Calculated properties

With HSE12s, we obtain for K2NaTiOF5 (I4mm, #107) a computed band gap Eg of 6.67 eV.

With DFT-LDA, we obtain for In6GaSn2 (C2/m, #12) an E_f of 0.04 eV/atom.

Calculations on florenskyite (TiFeP) with DFT (r2SCAN) yield a computed band gap Eg of 0.00 eV.

Calculations on the (10-11) surface of Ce2N2Se (P-3m1) (15.1 Å film) with hybrid DFT (HSE06) yield a surface formation energy of 1.25 J/m².